Computed values

- deprotonation of [Au(C2HO4)(H2O)] to [Au(C2O4)(H2O)]⁻ and H⁺ in aqueous solution, ligand, in any protonation state: oxalate: ωB97M-V/SMD//B3LYP-D4 with 12 explicit outer waters plus a DLPNO-CCSD(T) correction found without them (remark: the same calculation in ωB97M-V/SMD missed its lab check; the method's mean absolute error on like measurements is 1.9 log units) ionisation constant pKa at 25 °C 1.4
- hydroxylated (-111) surface of monoclinic HfO2 with 2.3 terminal and 2.3 bridging OH groups per nm², C atom (bonded to 3 H and N; one of 2 alike) of intact adsorbed SiH3(NMe2), at a coverage of 0.76/nm²: r²SCAN ΔSCF on r²SCAN+rVV10 geometries (remark: not checked against measurements) core-level C 1s binding-energy shift (relative to C bonded to 3 H and N in gaseous SiH3(NMe2)) -1.67 eV, initial-state part of the C 1s shift (relative to C bonded to 3 H and N in gaseous SiH3(NMe2)) -0.33 eV, final-state (screening) part of the C 1s shift (relative to C bonded to 3 H and N in gaseous SiH3(NMe2)) -1.34 eV
- bare Rh(111), band of the antisymmetric N-H stretch of NH2 bonded to N and Rh (one mode per cell) at the reacting site after the step N2H4 → NHNH2* + H* (N2H4 dissociates at a bond to H), 1.0 nm² cell: r²SCAN+rVV10 (remark: such values missed their lab check in r2SCAN+rVV10; the product may have lower forms) harmonic normal-mode frequency 3460 cm^-1, anharmonic wavenumber estimated from a Morse potential 3289 cm^-1, harmonic wavenumber after deuteration (H → D) 2559 cm^-1
- unpassivated (100) surface of germanium with p(2×2)-ordered asymmetric dimers, etch step COF2(g) → COF (on 1 Ge) + F (on 1 Ge) (COF2 breaking its C-F bond), 1.28 nm² supercell: RPBE//r²SCAN+rVV10 (remark: not checked against measurements; the adsorbed state is a chemically bound adduct; the path starts from an adduct) adsorption energy ΔE_ads of the unreacted species (more negative = more strongly bound) 0.20 eV
- clean Pt(111), C atom (in CO; bonded to O, and to 3 Pt of the surface; one of 2 alike) of the adsorbed product of the step Co(C5H5)(CO)* → Co(C5H5)* + CO* (earlier: CoCp(CO)2 dissociates at its bond to CO), at a coverage of 0.94/nm²: r²SCAN ΔSCF on r²SCAN+rVV10 geometries (remark: not checked against measurements; the program warned about the relaxation's electronic state; the product may have lower forms) C 1s CLS (ref. C bonded to O and Co in gaseous Co(C5H5)(CO)2, work function of the adsorbate-free surface added) -1.28 eV, initial-state part of the C 1s shift (relative to C bonded to O and Co in gaseous CoCp(CO)2, after adding the adsorbate-free surface's work function) 1.65 eV, final-state (screening) part of the C 1s shift (relative to C bonded to O and Co in gaseous CoCp(CO)2, after adding the adsorbate-free surface's work function) -2.93 eV
- amorphous ternary oxide containing indium and zinc in a mole ratio of 2 to 1, O atom (bonded to 2 In and 1 Zn; 2.85 Å from the defect) at an O vacancy (charge +2; the missing O was bonded to 3 In and 1 Zn; nearest metals Zn at 2.1 Å, In at 2.4 Å, In at 2.5 Å, In at 3.0 Å and Zn at 3.7 Å): DFT (r2SCAN) (remark: not checked against measurements; a learned potential made the glass; includes a lasting rearrangement of the glass; without the cell's charged background, about 0.2 eV higher per unit of positive charge; with the core hole its sign may differ) initial-state O 1s binding energy relative to the average for oxygen in the defect-free film -0.49 eV, defect-induced initial-state shift in the O 1s binding energy of the same atom -0.09 eV
- amorphous ternary oxide containing indium and zinc in a mole ratio of 1 to 3, O atom (bonded to 1 In and 4 Zn; 3.29 Å from the defect) at an O vacancy (charge +2; the missing O was bonded to 4 Zn; nearest metals Zn at 1.8 Å, Zn at 1.9 Å, Zn at 2.0 Å, Zn at 2.1 Å and Zn at 3.0 Å): LAK on r²SCAN geometries (remark: such values missed their lab check; a learned potential made the glass) C_Q(¹⁷O) 1.77 MHz
- Si-P bond breaking in the cluster Si(OH)3-PH2, modelling phosphorus-doped silicon, by OH⁻ in aqueous solution, 1 M etchant, 3 more waters treated explicitly, associative channel: ωB97M-V/SMD//B3LYP-D4 (remark: this method missed its lab check) gas-phase electronic contribution to the activation free energy at 25 °C 42.0 kJ/mol, continuum solvation component of the Gibbs free energy barrier at 25 °C 7.0 kJ/mol, zero-point energy contribution to the Gibbs free energy of activation at 25 °C -1.6 kJ/mol, ΔH‡_thermal (25 °C, excl. ZPE) -2.6 kJ/mol, contribution of the entropy of activation to ΔG‡ at 25 °C (−TΔS‡) 7.4 kJ/mol
- indium(III) phosphide (InP), interstitial P (P_i), charge +1, Cs symmetry, local vibrational mode: the 2nd highest of 7 found about its light atoms: PBEsol at r²SCAN's lattice harmonic wavenumber for a supercell of 64 lattice sites with single-k-point sampling 381 cm^-1
- c-Si (Fd-3m) containing 1.5×10²¹ Mn atoms per cm³ on lattice sites (3.12 at.%), periodic dopants in the neutral charge state, lattice vectors of the r2SCAN-relaxed undoped host, spin-orbit effects omitted: LAK on r²SCAN geometries (remark: not checked against measurements; its carriers are neither clearly free nor bound; the valence band edge is ill-defined) doping-induced valence-band-edge shift ΔE_v for the lowest split component (majority spin) -0.493 eV, spectral weight, lowest split VBM level (majority spin) 50 %, doping-induced energy shift of the second-lowest VBM sublevel, majority spin 0.993 eV, spectral weight of the next-to-lowest majority-spin level formed by the splitting of the top of the valence band 44 %
- cubic boron nitride, interstitial B (B_i), spin-polarized, total moment 1 μB at charge state +2 and 0 μB at charge state +1: DFT (r2SCAN) (remark: one charge is never the lowest (negative U); this method missed its lab check) (2+/+) charge transition level above the VBM 0.73 eV, (2+/+) charge transition level below the CBM 4.27 eV
- bixbyite indium(III) oxide, F–H complex (F_i–H_i), spin-polarized, total moment 1 μB at charge state +1 and 0 μB at charge state 0: HISS (remark: such values missed their lab check) vertical emission energy for radiative capture of an electron by the defect in charge state +1 1.58 eV
- magnesia (MgO), B–N complex (B_Mg–N_O), charge 0, atom: B with 1 N at 1.41 Å, 2 O at 1.47 Å and 3 Mg at 2.35 to 2.45 Å, part of the defect: DFT (r2SCAN) ground-state partial charge on boron from Bader analysis 2.24 e
- amorphous InGaZnO4, In atom (neighbours O at 2.04, 2.07, 2.12, 2.14 and 2.20 Å; nearest metal Ga at 3.15 Å; 3.76 Å from the defect) at an O vacancy holding one H (charge 0; as H on metal; the missing O was bonded to 1 In, 2 Ga and 1 Zn; nearest metals Ga at 1.8 Å, Zn at 2.1 Å, In at 2.3 Å, Ga at 2.4 Å and In at 3.3 Å): LAK on r²SCAN geometries (remark: a learned potential made the glass; it may ionize in a larger cell; this form is never the stable one in HSE06) N_s↑ − N_s↓ in the atom's PAW sphere 0.003 electrons, p spin population ρ_p inside the atom's PAW sphere 0.002 electrons, d component of the site-projected spin magnetisation (PAW sphere) 0.000 electrons
- OH-terminated m-ZrO2(-111) (4.5 bridging OH nm⁻²), N atom (bonded to H, C and Si; accepting an H bond from O) of intact adsorbed SiH2(NHtBu)2, at a coverage of 0.75/nm²: HSE06 ΔSCF on r²SCAN+rVV10 geometries (remark: its lab check passed, but had no case like this; a bond of the surface opens) N 1s binding energy (referenced to the vacuum level of the adsorbate-free surface, calibrated to one measured line) 402.85 eV
- Mn_2 on clean W-terminated WC(0001), lowest-energy structure lying parallel to the surface: r²SCAN+rVV10 shortest Mn-Mn distance in the cluster 2.89 angstrom, min. distance to a surface tungsten atom 2.57 angstrom, total Bader charge of the cluster 0.47 e, net spin magnetisation of the cluster by Hirshfeld partitioning 9.2 μB, metal–support adhesion energy of the whole cluster, with the free cluster held in its adsorbed shape (positive if bound) 5.84 eV